Simulation summary

| Compound | Space group | Case | Theory | Remark | Result |
|---|---|---|---|---|---|
| non-crystalline In-Ga oxide of metal composition In:Ga = 1:2 | - | In atom (bonded to 5 O; 3.45 Å from the defect) at an O vacancy (charge 0; the missing O was bonded to 2 In and 2 Ga; nearest metals In at 1.8 Å, Ga at 2.1 Å, Ga at 2.1 Å, In at 2.6 Å and Ga at 3.3 Å) | r2SCAN | such values missed their lab check, which had only other elements; a learned potential made the glass | quadrupole coupling C_Q of ¹¹⁵In 230 MHz; field-gradient asymmetry η 0.68 |
| the reaction MoBr4* → MoBr3* + Br* on Mo(110) precovered with 10.7 CO per nm² | - | 1.12 nm² cell | r²SCAN+rVV10//rev-vdW-DF2 | the same calculation in rev-vdW-DF2 missed its lab check on clean surfaces' barriers; any barrier to entering the layer is left out | energy of the transition state relative to the gas-phase reactant -1.38 eV |
| surface reaction TiO* → Ti* + O* on the N/Ti-terminated TiN(100) surface | - | - | rev-vdW-DF2 | this method puts whole depositions too far uphill | reaction energy (each species adsorbed separately) 2.18 eV |
| HCOOH* → CHOH* + O* on Cp-precovered Rh(111) (1.3 Cp/nm²) | - | surface cell area 1.57 nm² | rev-vdW-DF2 | - | O-C distance in the transition state (breaking bond) 2.02 Å; magnitude of the transition state's imaginary frequency (rigid slab) 372 cm-1; net Bader charge on the adsorbate in the transition state -0.60 e; zero-point correction to the forward barrier -0.04 eV |
| wurtzite ZnO | P63mc | Mn on Zn's site, charge +1, 4 unpaired electrons, no free-carrier scattering, 1e20 defects/cm³ | PBEsol (partly with r²SCAN force constants) + T-matrix and Boltzmann transport | the same calculation in r2SCAN missed its lab check on dopants that give free carriers; the defect's scattering is probably a little low; leaves out scattering by the defect's spin or reorientation; from a small supercell, whose images affect the defect strongly; the longest shear waves are probably too slow; sensitive to a small gap between the defect's levels | mean phonon-defect scattering rate (0.5 THz) 0.059 ns⁻¹; mean phonon-defect scattering rate (1 THz) 0.71 ns⁻¹ |
| the gas-phase protolysis BBr3 + PH3 → BBr2PH2 + HBr | - | - | transition-state theory with Eckart tunneling on PW6B95-D3(BJ)//ωB97X-D3(BJ) | the same calculation in ωB97M-V missed its lab check on rates | log10 of the rate constant in cm³ molecule⁻¹ s⁻¹ (100 °C, high-pressure limit) -27.4; log10 of the rate constant in cm³ molecule⁻¹ s⁻¹ (200 °C, high-pressure limit) -24.3; log10 of the rate constant in cm³ molecule⁻¹ s⁻¹ (300 °C, high-pressure limit) -22.3; log10 of the rate constant in cm³ molecule⁻¹ s⁻¹ (400 °C, high-pressure limit) -20.8 |
| W interstitial in a-Ga2O3 | - | midgap Fermi level | r2SCAN | not checked against measurements; a learned potential made the glass; a higher charge may be more stable; charge or spin leaves the guest in some cells | most stable charge state 5 e |
| Ta(CH3)2(NH)Cl* → Ta(CH3)(NH)Cl* + CH3* on TaN(10-11) (ε phase, N-term.) | - | - | harmonic transition-state theory on optB88-vdW//rev-vdW-DF2 | the same calculation in rev-vdW-DF2 missed its lab check on barriers | log10 of the forward rate constant in s⁻¹ (200 °C) 7.2; log10 of the forward rate constant in s⁻¹ (300 °C) 8.3; log10 of the forward rate constant in s⁻¹ (400 °C) 9.1; log10 of the backward rate constant in s⁻¹ (300 °C, per site at unit coverages) 1.7 |
| corundum (aluminum(III) oxide) | - | Cl_O–Ga_Al, charge 0, spin 1/2, about C1 symmetry, nucleus: O with 3 Al at 1.81 to 1.91 Å, 2.47 Å from the atom with the most spin | PBEsol on HSE06 geometries | this charge is never the stable one; the sign means little, as η is near 1 | quadrupole coupling eQVzz/h of ¹⁷O 2.47 MHz |
| InMe3 adsorbed on graphite(0001) | - | non-dissociative adsorption, θ = 0.77 nm⁻² | rev-vdW-DF2//r²SCAN+rVV10 | not checked against measurements | adsorption energy (negative if bound) -0.56 eV |
| Mo_Al near the a-Al2O3/monolayer MoS2 interface | - | 2.9 Å from interface 1 in a-Al2O3, coordinated by 4 O | TASK | one site in one model; not converged with the cell's size; the same calculation in HSE06 missed its lab check | transition level above valence band of monolayer MoS2 (+2/+1) 1.40 eV |
| a-InGaZnO (In:Ga:Zn = 2:1:3) | - | O atom (neighbours Ga at 1.89 Å (which has 5 O), In at 2.07 Å (5 O), In at 2.13 Å (6 O)), pristine structure from quench run 4, 1 eV line broadening, absolute energy scale set by the measured peak of ZnO | r²SCAN with a full core hole | not checked against measurements; a learned potential made the glass | peak cross-section of the O K-edge absorption (1st of 2 peaks) 1.10 Mb; peak cross-section of the O K-edge absorption (2nd of 2 peaks) 0.84 Mb |
| GaAlAs2 (P-4m2) with Mg on 12.5% of the Al sites (1.4×10²¹ cm⁻³) | - | ordered alloy, periodic array of neutral dopants, at the undoped r2SCAN lattice, no spin-orbit coupling | LAK on r²SCAN geometries | not checked against measurements | shift of the valence band edge on doping (aligned at the host's cores) 0.117 eV; spectral weight kept by the valence band edge 95 %; share of the valence band edge on Mg 0.9 %; shift of the conduction band edge on doping (aligned at the host's cores) 0.070 eV; spectral weight kept by the conduction band edge 98 %; share of the conduction band edge on Mg 0.2 % |
| *CHCHCH → *CHCHC + *H on Mo5Si3(110) (Si-terminated) | - | - | harmonic transition-state theory on r²SCAN+rVV10//rev-vdW-DF2 | the same calculation in rev-vdW-DF2 missed its lab check on barriers; the barrier may be too low, as DFT didn't follow the whole path; the barrier may be far too high, as the path may not begin at the reactant's lowest pose | log10 of the forward rate constant in s⁻¹ (200 °C) 2.9; log10 of the forward rate constant in s⁻¹ (300 °C) 4.7; log10 of the forward rate constant in s⁻¹ (400 °C) 6.0; log10 of the backward rate constant in s⁻¹ (300 °C, per site at unit coverages) 5.0 |
| a-InGaZnO (In:Ga:Zn = 1:3:6) | - | O atom (bonded to 1 Ga and 2 Zn; 2.94 Å from the defect) at interstitial H (charge +1; as a hydroxyl; nearest metals Zn at 2.4 Å, Zn at 2.4 Å, Zn at 2.5 Å, Ga at 2.6 Å and Zn at 2.6 Å) | r2SCAN | not checked against measurements; a learned potential made the glass; without the cell's charged background, about 0.2 eV higher per unit of positive charge; with the core hole its sign may differ | initial-state O 1s binding-energy shift (relative to its element's mean in the defect-free film) -0.07 eV; initial-state O 1s binding-energy shift (relative to the same atom without the defect) -0.20 eV |
| amorphous In-Ga oxide (In:Ga = 1:5) | - | In atom (bonded to 5 O and 1 H; to 6 O without the defect; 2.16 Å from the defect) at an O vacancy holding one H (charge +1; as H on metal; the missing O was bonded to 1 In and 2 Ga; nearest metals Ga at 1.9 Å, Ga at 2.1 Å, In at 2.2 Å, Ga at 3.6 Å and Ga at 3.6 Å) | r2SCAN | not checked against measurements; a learned potential made the glass; without the cell's charged background, about 0.2 eV higher per unit of positive charge; with the core hole its sign may differ | initial-state In 1s binding-energy shift (relative to its element's mean in the defect-free film) 0.55 eV; initial-state In 1s binding-energy shift (relative to the same atom without the defect) 0.65 eV |
| HfO2 (amorphous, 6.7 surface OH per nm²) | - | N atom (bonded to 2 C and Zr, and to Hf of the surface) of intact adsorbed ZrCp(NMe2)3, surface concentration Γ = 0.84 nm⁻² | PBEsol ΔSCF on r²SCAN+rVV10 geometries | not checked against measurements; one small patch, and a learned potential made the glass; a bond of the surface opens | core-level N 1s binding-energy shift (relative to N bonded to 2 C and Zr in gaseous ZrCp(NMe2)3, a mean over 3 such atoms) -0.30 eV |
| the reaction NiCp2* + H* → Ni(Cp)* + CpH* on Al-terminated Ni2Al3(10-11) | - | - | RPBE//rev-vdW-DF2 | the path may rise further; only an estimate, as no saddle converged | activation barrier from the separately adsorbed reactants 2.11 eV |
| GaN(0001) carrying 3 Cl per 4 outermost Ga | - | recoil ejection of GaCl from the surface, outward normal kick, whole GaCl moiety with shared ligands, anchored by 3 Ga-N, 1 Ga-Cl and 1 Cl-Ga bonds, Ga 2.12 Å below the highest atom, 1.05 nm² cell, 0 K | r²SCAN molecular dynamics | not checked against measurements; may be off, as the trajectory didn't conserve energy well | outward kinetic energy left to the GaCl3 once it has escaped (estimated after a recoil of 8.724 eV) 0.28 eV |
| a free-standing (110) film of 8 cation layers cut from monoclinic (P21/c) Hf0.5Zr0.5O2 | - | Hf and Zr in alternate planes, with 1 × (O replaced by 2 Cl) on each face per 38 Å² cell | one-shot HSE06 on r²SCAN+rVV10 orbitals and geometries | not checked against measurements; the k-mesh can miss a band edge | ionisation energy (face with the higher vacuum level) 9.11 eV; ionisation energy (face with the lower vacuum level) 8.97 eV; electron affinity (face with the higher vacuum level) 4.12 eV; electron affinity (face with the lower vacuum level) 3.97 eV; calculated band gap (counting any surface states) 4.99 eV |
| the aqueous equilibrium [Zn(H2O)6]²⁺ + C6H6NO6³⁻ ⇌ [Zn(C6H6NO6)(H2O)2]⁻ + 4 H2O | - | ligand, in any protonation state: nitrilotriacetate | LC-ωPBE-D3(BJ)/SMD//B3LYP-D4 with no outer waters | the same calculation in ωB97M-V/SMD missed its lab check; the method's mean absolute error on like measurements is 10.4 log units | log10 of the binding constant at 25 °C 32.0 |
| decomposition of *SiH3SiH to *SiH3 and *SiH over ScSi(010) terminated by both Sc and Si (lattice constants c < a < b) | - | - | r²SCAN+rVV10//rev-vdW-DF2 | the same calculation in rev-vdW-DF2 missed its lab check; the saddle has no imaginary mode on a rigid slab | activation barrier from the adsorbed reactant 0.32 eV |
| pristine β-Ga2O3(010) | - | surface Ga atom (bonded to 5 O; 1.7 Å below the adsorbate-free surface's top heavy atom) beside intact adsorbed HfCl4, surface concentration Γ = 0.73 nm⁻² | PBEsol ΔSCF on r²SCAN+rVV10 geometries | its lab check passed, but had no case like this; the surface is metastable, as it has a lower form; its calibration, in a metal, may not carry over; at best metastable, as a reacted form is lower; a bond of the surface opens | core-level Ga 2p3/2 binding energy (from the vacuum level of the adsorbate-free surface, calibrated to one measured line) 1123.26 eV |
| amorphous phase of LaAlO3 | - | over 5 supercells of 105 atoms each | PBE0-D3(BJ) on r²SCAN+rVV10 geometries | a learned potential made the glass | calculated median gap at Γ with tail states 6.00 eV |